DFT results

| Crystal | Space group | System | Theory | Remark | Magnetic moment per atom [μB/atom] |
|---|---|---|---|---|---|
| Sr2CoWO6 | I4/m | (100) surface, 8.3 Å film | DFT-LDA | not the ground state | 0.3 |
| CoNi | C2/m | (001)-oriented surface, film 11.3 angstroms in thickness | r2SCAN meta-GGA | - | 1.3 |
| Fe5Co3 | I4/mmm | (100)-oriented surface, film 4.0 angstroms in thickness | HSE06 hybrid DFT | - | 2.6 |
| beta-H2CoO2 | - | sheet, 1 monolayer | rMGGAC | - | 0.6 |